First-principles data

[r2SCAN] YLaGe2 (space group Amm2): site moments (La) = 0.03 μB, site moments (Y) = 0.05 μB
[r2SCAN] CrCa3N3 (space group Cmcm): mean Bader charge (Ca) = 1.42 e, mean Bader charge (Cr) = 0.91 e, mean Bader charge (N) = -1.73 e
[r2SCAN] GaRu2CaP (space group I4mm): states at the Fermi level per eV per atom of its element (Ca 3d) = 0.21, states at the Fermi level per eV per atom of its element (Ru 4d) = 0.48, states at the Fermi level per eV per atom of its element (Ga 4s) = 0.050, states at the Fermi level per eV per atom of its element (Ga 4p) = 0.20, states at the Fermi level per eV per atom of its element (P 3p) = 0.16
[r2SCAN] RbPrC2O6 (space group C2/c): distance to the next valence band = 0.10 eV
[r2SCAN] Al4CoY2Ge2 (space group I4/mmm): wavelength (dip in reflectance) = 530 nm, reflectance (dip in reflectance) = 43 %
[r2SCAN+rVV10] C13H11N (space group P21): electrons per atom (filled shells, C 2p) = 2.8, band centre from the valence band top (filled shells, C 2p) = -5.26 eV, electrons per atom (filled shells, H 1s) = 0.7, band centre from the valence band top (filled shells, H 1s) = -6.32 eV, electrons per atom (filled shells, N 2p) = 3.7, band centre from the valence band top (filled shells, N 2p) = -6.39 eV
[r2SCAN] Cs2NaCoC6N6 (space group P21/c): energy above hull = 27 meV/atom, cohesive energy = 5.35 eV/atom, density = 2.70 g/cm³
[r2SCAN] MoCr5Ir6 (space group Immm): nearest neighbours (Cr–Ir) = 2.64 Å, nearest neighbours (Mo–Ir) = 2.67 Å
[r2SCAN] CaGaB3O7 (space group Cmme): distance to the next valence band = 0.12 eV
[r2SCAN] LiLuC2O6 (space group R-3): formation energy = -2.27 eV/atom
[HSE06] TlNaCl2 (space group R-3m): calculated least direct gap = 4.56 eV, calculated band gap with spin-orbit coupling = 3.66 eV, calculated least direct gap with spin-orbit coupling = 4.41 eV
[r2SCAN] MgZnAl (space group Pnma): electrons per atom (filled shells, Zn 3d) = 9.9, band centre from the Fermi level (filled shells, Zn 3d) = -7.98 eV, electrons per atom (filled shells, Al 3p) = 3.2, band centre from the Fermi level (filled shells, Al 3p) = -3.44 eV